Computed values

Q: What does r2SCAN+rVV10 give for VSI (space group P2_1/m, #11)?
A: The ΔE_f is -1.0 eV atom⁻¹.

Q: What does r2SCAN give for Sr2CaPd (space group Cmcm, #63)?
A: The ΔE_f is -0.4 eV atom⁻¹.

Q: What does r2SCAN+U give for Sr12Co10O27 (space group P1, #1)?
A: The ΔE_f is -2.2 eV atom⁻¹.

Task: estimate the r2SCAN result for LiCuU2O2Se2 (space group P-4m2).
Answer: ΔE_f -2.1 eV atom⁻¹

Q: What does r2SCAN give for SrZn2InGa (space group Imm2, #44)?
A: The ΔE_f is -0.4 eV atom⁻¹.

Q: What does r2SCAN+rVV10 give for Ba2MgAu4Sb3 (space group P-4m2, #115)?
A: The ΔE_f is -0.7 eV atom⁻¹.

Task: estimate the r2SCAN result for BaMnGe2S6 (space group C2/c, #15).
Answer: ΔE_f -1.0 eV atom⁻¹

Task: estimate the r2SCAN result for BaSr2Ca5 (space group Pbam).
Answer: ΔE_f 0.0 eV atom⁻¹